First-principles data

r2SCAN gives tetragonal AgAu₅Bi in P4/mmm, no. 123 a number of electrons in occupied 4d states per Ag atom of 9.9, a centroid of the occupied Ag 4d PDOS (EF = 0) of -4.55 eV, a number of electrons in occupied 5d states per Au atom of 9.7, a centroid of the occupied Au 5d PDOS (EF = 0) of -4.31 eV, a number of electrons in occupied 6s states per Bi atom of 1.9 and a centroid of the occupied Bi 6s PDOS (EF = 0) of -11.03 eV.
r2SCAN gives tetragonal Fe₂NiAuN in P4/mmm, no. 123 a Fermi-level density of states g(EF) in the presence of SOC of 0.40 per eV per atom.
r²SCAN+rVV10 gives triclinic NaClO₂·3H₂O in P1̄, no. 2 an effective hole mass at 15 degrees from the direction perpendicular to the a–c plane of 4.3 m_0, a hole mass along an axis tilted 15° from [101̄] of 8.1 m_0 and a m* of holes at 22° from the a-axis of 32 m_0.
r2SCAN predicts that monoclinic BaLaF₅ in C2/c, no. 15 has a mean atomic volume of 16.5 Å3/atom.
r²SCAN+rVV10 predicts that borcarite (Ca₄Mg[B₄O₆(OH)₆](CO₃)₂) has a H–O nearest-neighbor distance of 0.96 Å, a C–O nearest-neighbor distance of 1.28 Å, a B–O nearest-neighbor distance of 1.40 Å, a Mg–O nearest-neighbor distance of 2.00 Å and a Ca–O nearest-neighbor distance of 2.37 Å.
r2SCAN predicts that monoclinic Sc₃Rh₂Ge₄ in C2/m, no. 12 has an incompressibility of 117 GPa.
r2SCAN predicts that monoclinic Ca₈RhAg₂ in C2/m, no. 12 has a number of electrons in occupied 4d states per Rh atom of 9.1, a centroid of the occupied Rh 4d PDOS (EF = 0) of -1.84 eV, a number of electrons in occupied 4d states per Ag atom of 9.9 and a centroid of the occupied Ag 4d PDOS (EF = 0) of -4.94 eV.
r2SCAN gives trigonal RaBAsO₅ in P3₁21, no. 152 a number of electrons in occupied 2p states per B atom of 1.1, an occupied B 2p band centre relative to the VBM of -5.86 eV, a number of electrons in occupied 4s states per As atom of 0.5, an occupied As 4s band centre relative to the VBM of -8.72 eV, a number of electrons in occupied 4p states per As atom of 1.2 and an occupied As 4p band centre relative to the VBM of -4.79 eV.
r2SCAN gives V6Mo5Cr in Cmmm a free-carrier plasma frequency of 4.63 eV, a root mean square (RMS) electron velocity on the Fermi surface of 4.36 ×10⁵ m/s, an electrical resistivity times electron MFP of 11.0 ×10⁻¹⁶ Ω m², a plasma frequency along the direction where it is lowest of 4.25 eV, a maximum plasma frequency of 5.16 eV and a figure of merit ρλ along the optimal transport axis of 9.24 ×10⁻¹⁶ Ω m².
r2SCAN predicts that Hg2TcF5 in C2/m has a mean Tc spin magnetic moment including the spin polarization it induces of 3.2 Bohr magnetons.
r2SCAN gives Co2Ir6Ga in P42/mnm a Fermi-level density of states g(EF) in the presence of SOC of 0.77 per eV per atom.
r2SCAN predicts that antiperovskite Fe3SnN in Pm-3m has an average Bader volume per Fe atom of 10.8 Å³, an average Bader volume per Sn atom of 18.6 Å³ and an average Bader volume per N atom of 8.8 Å³.
r2SCAN predicts that orthorhombic V₃Ni₄Si₄ in Immm, no. 71 has a maximum ρλ over the transport axes of 76.2 ×10⁻¹⁶ Ω m².
r2SCAN predicts that tetragonal Zr₅Ru₄Ir in P4/mmm, no. 123 has a R at λ = 450 nm of 47 %, a R at λ = 550 nm of 47 %, a R at λ = 633 nm of 52 % and a R at λ = 650 nm of 53 %.
r2SCAN predicts that orthorhombic Ni₃RhZn₄ in Pmmm, no. 47 has an average Bader volume per Ni atom of 12.2 Å³, an average Bader volume per Rh atom of 16.0 Å³ and an average Bader volume per Zn atom of 11.0 Å³.
r2SCAN gives monoclinic FeCo₅ in C2/m, no. 12 a mean atomic volume of 11.1 Å3/atom.
r2SCAN gives LiAcNH in P4/nmm an avg. Bader charge (Li) of 0.87 e, an avg. Bader charge (Ac) of 1.91 e, an avg. Bader charge (N) of -1.95 e and an avg. Bader charge (H) of -0.82 e.
r2SCAN gives monoclinic NiPd in C2/m, no. 12 an incompressibility of 189 GPa.
r2SCAN gives TiNiPd3 in C2/m an interband ε2 at 3 eV of 20 and an interband ε2 at 5 eV of 6.5.
r2SCAN gives Sr2Cu4SnGe3 in P-4m2 an average Bader volume per Sr atom of 18.2 Å³, an average Bader volume per Cu atom of 16.5 Å³, an average Bader volume per Sn atom of 23.8 Å³ and an average Bader volume per Ge atom of 22.1 Å³.
r²SCAN+rVV10 predicts that chalcopyrite CdSnP2 in I-42d has an occupied P 3p band centre relative to the VBM of -2.64 eV.
r²SCAN+U gives Fe2GaO2(BO3) in Pbam an effective mass of electrons of 0.44 m_0.
r²SCAN+U+rVV10 predicts that monoclinic KCdTiCl₆ in C2/c, no. 15 has a paramagnetic Curie–Weiss temperature of -0.81 K.
r2SCAN gives monoclinic La₂Zn₂Si in C2/m, no. 12 an average Bader volume per La atom of 25.5 Å³, an average Bader volume per Zn atom of 23.0 Å³ and an average Bader volume per Si atom of 25.6 Å³.
r2SCAN predicts that orthorhombic Y₂RhB₁₀ in Pbam, no. 55 has an avg. Bader charge (Y) of 1.95 e, an avg. Bader charge (Rh) of -0.47 e and an avg. Bader charge (B) of -0.34 e.
r2SCAN predicts that aragonite-type PrBO₃ has a number of electrons in occupied 5d states per Pr atom of 1.1, an occupied Pr 5d band centre relative to the VBM of -2.84 eV, a number of electrons in occupied 2p states per B atom of 1.0, an occupied B 2p band centre relative to the VBM of -4.22 eV, a number of electrons in occupied 2p states per O atom of 4.9 and an occupied O 2p band centre relative to the VBM of -2.46 eV.
r2SCAN gives monoclinic Li₂BeH₄ in P2₁/c, no. 14 a bulk modulus of elasticity of 28.4 GPa.
r²SCAN+rVV10 predicts that hexagonal MoTeS in P6₃mc, no. 186 has an electric field gradient (EFG) Vzz at sulfur nuclei of -4.77 ×10²¹ V/m², a (Vxx − Vyy)/Vzz at the S site of 0.00, an abs(CQ) for S of 8.00 MHz and a highest zero-field quadrupole resonance frequency of the S nuclei of 4.00 MHz.
r2SCAN predicts that orthorhombic Rh₁₃Ir₃ in Amm2, no. 38 has a Rh–Ir nearest-neighbor distance of 2.66 Å and a nearest-neighbour Rh–Rh distance of 2.68 Å.
r²SCAN+rVV10 predicts that monoclinic C₁₆H₁₂Cl₄N₂ in P2₁/c, no. 14 has a mean atomic volume of 11.4 Å3/atom.
r2SCAN gives monoclinic TlScSiS₄ in P2₁/m, no. 11 an effective mass of electrons of 1.40 m_0.
r2SCAN predicts that monoclinic PbPdF₅ in C2/c, no. 15 has an energy above hull (E_hull) of 15 meV per atom, a cohesive energy (E_coh) of 3.57 eV per atom, a theoretical density of 6.64 g/cc and an energy of formation including the spin-orbit interaction of -1.897 eV per atom.